First-principles data

[HISS] AgInSSe (Pm): energy of mixing ΔE_mix (reference states: AgInS2 and AgInSe2, both in space group Pmn21) = 4.679 meV per atom